Computed values

* amorphous SiO2 with 4.1 OH per nm², reaction [C5H9O2]* + Ru(tmm)(CO)3 → [C5H9O2]Ru(tmm)(CO)2* + CO (Ru(tmm)(CO)3 = tricarbonyl(trimethylenemethane)ruthenium) at a full inhibitor layer of pivalic acid (bound by tBuCOOH + OH* → C5H9O2* + H2O; 2.8 per nm²), less one molecule per cell,, 1.45 nm² cell, gas at 10 Pa: transition-state theory on rev-vdW-DF2//r2SCAN+rVV10 (remark: not checked against measurements; an unconfirmed saddle; one patch of a glass that a learned potential made; the slab has a lower form; with estimated vibrations) Arrhenius activation energy of the reaction from the adsorbed state (250 °C) 1.75 eV, log10 of the rate constant of the reaction from the adsorbed state in s⁻¹ (250 °C) -4.0, log10 of the reverse rate constant in s⁻¹ (250 °C) 11.1, log10 of the reaction probability per collision (250 °C) -16.5
* amorphous Si3N4 surface with 4.3 NH2 nm⁻² and 4.3 NH nm⁻², reaction N-H* + MoO2Cl2 → N-MoO2Cl* + HCl at a full inhibitor layer of 2,2,6,6-tetramethyl-3,5-heptanedione (enol) (bound by Hthd + NH2* → C11H19O2* + NH3; 1.7 per nm²), less one molecule per cell,, 1.16 nm² cell, gas at 10 Pa: transition-state theory on rev-vdW-DF2//r2SCAN+rVV10 (remark: not checked against measurements; its edge-sharing tetrahedra may be unusually reactive; one patch of a glass that a learned potential made; the reference layer relaxed to a lower form; the slab has a lower form; with estimated vibrations) Arrhenius activation energy of the reaction from the adsorbed state (400 °C) 1.01 eV, log10 of the rate constant of the reaction from the adsorbed state in s⁻¹ (400 °C) 5.6, log10 of the reverse rate constant in s⁻¹ (400 °C) 10.3, Arrhenius activation energy of desorption of the gaseous product (400 °C) 0.37 eV, log10 of the rate constant of desorption of the gaseous product in s⁻¹ (400 °C) 12.3, log10 of the reaction probability per collision (400 °C) -4.7
* bare Ru(0001) slab, reaction Ru(EtCp)(dmpd) → C14H19Ru* + H* (by C-H scission; Ru(EtCp)(dmpd) = (2,4-dimethylpentadienyl)(ethylcyclopentadienyl)ruthenium) at a full inhibitor layer of acetylacetone (enol) (bound by Hacac → C5H7O2* + ½ H2; 2.5 per nm²), 1.57 nm² cell, gas at 10 Pa: transition-state theory on optB88-vdW//r2SCAN+rVV10 (remark: not checked against measurements; the inhibitors move aside, over an unknown barrier; with estimated vibrations) Arrhenius activation energy of the reaction from the adsorbed state (250 °C) 1.46 eV, log10 of the rate constant of the reaction from the adsorbed state in s⁻¹ (250 °C) -0.1, log10 of the reverse rate constant in s⁻¹ (250 °C) 9.3, log10 of the reaction probability per collision (250 °C) -8.8
* bare W(110), reaction HfI4 → HfI3* + I* at a full inhibitor layer of trimethoxy(propyl)silane (bound by Si(nPr)(OMe)3 → SiC5H13O2* + CH2O* + ½ H2; 2.0 per nm²), 1.48 nm² cell, gas at 10 Pa: transition-state theory on rev-vdW-DF2//r2SCAN+rVV10 (remark: not checked against measurements; from a constrained structure, not a true saddle; the inhibitors move aside, over an unknown barrier; with estimated vibrations) Arrhenius activation energy of the reaction from the adsorbed state (250 °C) 0.38 eV, log10 of the rate constant of the reaction from the adsorbed state in s⁻¹ (250 °C) 8.4, log10 of the reverse rate constant in s⁻¹ (250 °C) 5.5, log10 of the forward rate per site in s⁻¹, ignoring the reverse reaction (250 °C) -0.2
* bare Cu(111) slab, reaction RuCp2 → C10H9Ru* + H* (by C-H scission; RuCp2 = bis(cyclopentadienyl)ruthenium) at a full inhibitor layer of acetylacetone (enol) (bound by Hacac → C5H7O2* + ½ H2; 2.7 per nm²), less one molecule per cell,, 1.48 nm² cell, gas at 10 Pa: transition-state theory on r2SCAN+rVV10 (remark: not checked against measurements; the inhibitors move aside, over an unknown barrier; with estimated vibrations) Arrhenius activation energy of the reaction from the adsorbed state (250 °C) 1.19 eV, log10 of the prefactor of the reaction from the adsorbed state in s⁻¹ (250 °C) 12.7, log10 of the rate constant of the reaction from the adsorbed state in s⁻¹ (250 °C) 1.2, log10 of the reverse rate constant in s⁻¹ (250 °C) 3.6, log10 of the reaction probability per collision (250 °C) -6.3
* amorphous HfO2 with 6.7×10¹⁴ OH/cm², reaction Hf(NMe2)4 → HfC8H24N4(H)* (in which the surface's O-H bond parts, with what it took from the surface in brackets; Hf(NMe2)4 = tetrakis(dimethylamido)hafnium) at a full inhibitor layer of hexanethiol (bound by HexSH + OH* → C6H13S* + H2O; 4.2 per nm²), less one molecule per cell,, 1.19 nm² cell, gas at 10 Pa: transition-state theory on optB88-vdW//r2SCAN+rVV10 (remark: not checked against measurements; from a constrained structure, not a true saddle; one patch of a glass that a learned potential made; the reference layer relaxed to a lower form; the top may be a constrained point on the way into the layer; with estimated vibrations) Arrhenius activation energy of the reaction from the adsorbed state (250 °C) 0.42 eV, log10 of the rate constant of the reaction from the adsorbed state in s⁻¹ (250 °C) 8.0, log10 of the reverse rate constant in s⁻¹ (250 °C) 11.9, log10 of the forward rate per site in s⁻¹, ignoring the reverse reaction (250 °C) 2.1
* bare Ta(110) slab, reaction aniline → C6H6N* + H* (by C-H scission), 1.23 nm² cell, gas at 10 Pa: transition-state theory on optB88-vdW//r2SCAN+rVV10 (remark: r2SCAN+rVV10 missed its lab check on sticking probabilities) Arrhenius activation energy of the reaction from the adsorbed state (250 °C) 0.41 eV, log10 of the rate constant of the reaction from the adsorbed state in s⁻¹ (250 °C) 8.8, log10 of the reverse rate constant in s⁻¹ (250 °C) 2.2, log10 of the reaction probability per collision (250 °C) 0.0
* hydroxylated m-ZrO2(-111) slab carrying 4.5 bridging OH per nm², reaction O-H* + MoCl5 → O-MoCl4* + HCl at a full inhibitor layer of acetylacetone (enol) (bound by Hacac + OH* → C5H7O2* + H2O; 3.0 per nm²), less one molecule per cell,, 1.33 nm² cell, gas at 10 Pa: transition-state theory on r2SCAN+rVV10 (remark: not checked against measurements; from a constrained structure, not a true saddle; the reference layer relaxed to a lower form; the top may be a constrained point on the way into the layer; with estimated vibrations) Arrhenius activation energy of the reaction from the adsorbed state (400 °C) 0.51 eV, log10 of the prefactor of the reaction from the adsorbed state in s⁻¹ (400 °C) 11.2, log10 of the rate constant of the reaction from the adsorbed state in s⁻¹ (400 °C) 7.4, log10 of the reverse rate constant in s⁻¹ (400 °C) 3.6, log10 of the reaction probability per collision (400 °C) -4.4
* clean TiN(100), reaction RuCp2 → C10H9Ru* + H* (by C-H scission, on the surface's metal atoms; RuCp2 = bis(cyclopentadienyl)ruthenium) at a full inhibitor layer of bis(dimethylamino)dimethylsilane (bound by SiMe2(NMe2)2 → SiC4H12N* + C2H6N*; 1.1 per nm²), less one molecule per cell,, 1.78 nm² cell, gas at 10 Pa: transition-state theory on r2SCAN+rVV10 (remark: not checked against measurements; an unconfirmed saddle; with estimated vibrations) Arrhenius activation energy of the reaction from the adsorbed state (250 °C) 0.82 eV, log10 of the prefactor of the reaction from the adsorbed state in s⁻¹ (250 °C) 12.8, log10 of the rate constant of the reaction from the adsorbed state in s⁻¹ (250 °C) 4.9, log10 of the reaction probability per collision (250 °C) -4.4
* bare Mo(110) slab, reaction [C2H5O]* + HfCl4 → Cl* + [C2H5O]HfCl3 at a full inhibitor layer of ethanol (bound by EtOH → C2H5O* + ½ H2; 5.9 per nm²), less one molecule per cell,, 1.54 nm² cell, gas at 10 Pa: transition-state theory on r2SCAN+rVV10 (remark: not checked against measurements; from a constrained structure, not a true saddle; its electronic state is in doubt; the reference layer relaxed to a lower form; the top may be a constrained point on the way into the layer; with estimated vibrations) Arrhenius activation energy of the reaction from the adsorbed state (250 °C) 0.48 eV, log10 of the prefactor of the reaction from the adsorbed state in s⁻¹ (250 °C) 12.8, log10 of the rate constant of the reaction from the adsorbed state in s⁻¹ (250 °C) 8.2
* amorphous Al2O3 with 7.2 OH per nm², reaction [C6H5O]* + MoO2Cl2 → Cl* + [C6H5O]MoO2Cl at a full inhibitor layer of phenol (bound by phenol + OH* → C6H5O* + H2O; 3.6 per nm²), 1.11 nm² cell, gas at 10 Pa: transition-state theory on rev-vdW-DF2//r2SCAN+rVV10 (remark: not checked against measurements; from a constrained structure, not a true saddle; one patch of a glass that a learned potential made; the products lie above the transition state; the slab has a lower form; with estimated vibrations) Arrhenius activation energy of the reaction from the adsorbed state (400 °C) 0.64 eV, log10 of the rate constant of the reaction from the adsorbed state in s⁻¹ (400 °C) 6.6, log10 of the reaction probability per collision (400 °C) -7.6
* bare Pt(111) slab, reaction Mo(NMe2)4 → C8H23MoN4* + H* (by C-H scission; Mo(NMe2)4 = tetrakis(dimethylamido)molybdenum), 1.07 nm² cell, gas at 10 Pa: transition-state theory on r2SCAN+rVV10 (remark: this method missed its lab check on sticking probabilities; with estimated vibrations) Arrhenius activation energy of the reaction from the adsorbed state (250 °C) 0.74 eV, log10 of the prefactor of the reaction from the adsorbed state in s⁻¹ (250 °C) 14.0, log10 of the rate constant of the reaction from the adsorbed state in s⁻¹ (250 °C) 6.9, log10 of the reverse rate constant in s⁻¹ (250 °C) 5.2